Calculations on tetragonal Tl2HgGeSe4 in I-42m, No. 121 with r2SCAN+rVV10 (remark: without LO-TO splitting) yield a highest optical phonon frequency at Γ of 268 1/cm. Calculations on elpasolite Cs2KAlF6 with r2SCAN meta-GGA (remark: without LO-TO splitting) yield a highest optical phonon frequency at Γ of 553 1/cm. With r2SCAN meta-GGA, we obtain for trigonal NaLiCdSe2 in P3m1, No. 156 (remark: without LO-TO splitting) a highest optical phonon frequency at Γ of 335 1/cm.